DFT results

DFT (PBEsol) run on Ba₃Sc₂HfO₉ (No. 164) finished: volume = 14.3 Å³/atom
mBEEF run on LaAgO (No. 129) finished: volume = 21.5 Å³/atom